Calculated properties

- monoclinic hafnium oxide, F_O-In_Hf complex, charge +1, spin 1/2, on the O site with 3 Hf at a mean 2.08 Å, about C1 symmetry, nucleus: Hf with 7 O at 2.04 to 2.20 Å, 2.14 Å from the atom with the most spin: HSE (remark: the isotropic part lacks core polarization) ¹⁷⁷Hf principal hyperfine coupling constant (smallest in magnitude) -17.1 MHz, hafnium-177 hyperfine interaction tensor eigenvalue with the middle absolute value -18.5 MHz, hafnium-177 hyperfine interaction tensor eigenvalue farthest from zero -20.1 MHz
- ordered Hf0.5Zr0.5O2 (space group Pc, #7), Al_Zr-H_i complex, polar orthorhombic phase, Hf and Zr in alternate (001) planes, charge +1, spin 1/2, about C1 symmetry, nucleus: Hf with 7 O at 2.05 to 2.27 Å, 2.11 Å from the atom with the most spin: HSE (remark: a lower, rearranged state exists; the isotropic part lacks core polarization) ¹⁷⁷Hf principal hyperfine coupling constant (smallest in magnitude) -13.2 MHz, hafnium-177 hyperfine interaction tensor eigenvalue with the middle absolute value -13.8 MHz, hafnium-177 hyperfine interaction tensor eigenvalue farthest from zero -14.6 MHz